Q: What does r2SCAN+rVV10 give for ScSiTe$_3$ (P$\bar{3}$1m)?
A: The electron effective mass is 0.66 m_e.

Q: What does r2SCAN give for AgNpO$_6$Ti (P$\bar{3}$1c)?
A: The electron effective mass is 19.00 m_e.

Task: estimate the r2SCAN result for Ba$_2$N$_6$P$_2$Th (R$\bar{3}$m).
Answer: electron effective mass 0.66 m_e

Q: What does r2SCAN+rVV10 give for As$_4$Ba$_3$P$_2$Sr$_3$ (P$\bar{6}$2m)?
A: The electron effective mass is 0.22 m_e.

Task: estimate the r2SCAN result for Ca$_2$LiSe$_4$Y (P2/m).
Answer: electron effective mass 0.44 m_e

Q: What does r2SCAN+rVV10 give for EuHI (P4/nmm)?
A: The electron effective mass is 0.62 m_e.

Task: estimate the r2SCAN result for LiAg5F8 (C2).
Answer: electron effective mass 9.10 m_e

Task: estimate the r2SCAN+rVV10 result for Er$_2$K$_2$NpSe$_6$ (C2/m).
Answer: electron effective mass 6.10 m_e